Calculated properties

reaction Rh(CH2CHCHCH2)(Cp)* → Rh(cyclo[CCHCHCHCH])(CH2CHCHCH2)* + H* on Rh(111) precovered with 1.9 (Cp) per nm², 1.57 nm² cell
functional: harmonic transition-state theory on rev-vdW-DF2
remark: this method missed its lab check on clean surfaces' barriers; may be too fast, as any rise to the separated fragments isn't counted
log10 γ (reaction probability per gas-phase collision with the surface, no blocking by the layer, 300 °C): 0.0